| Formula | Symmetry | Case | Functional | Computed E_gap [eV] |
|---|---|---|---|---|
| InAl3P2Sb2 | P3m1, trigonal | (11-20)-oriented surface, 10.4 Å thick film | DFT (r2SCAN) | 1.3 |